First-principles data

an N dangling bond (backed by two Si and one Ga) with O in place of the N near the interface of Si3N4 on the polar faces of Al0.25Ga0.75N, 1.3 Å into the amorphous Si3N4 from interface 1, the metal face, (0001), of Al0.25Ga0.75N against Si3N4 by r2SCAN (remark: one site in one model; not checked against measurements) => passivation reaction energy (negative if exothermic) exchanging atoms with O2 molecules and N2 molecules (Fermi level at mid-gap of Al0.25Ga0.75N) -3.13 eV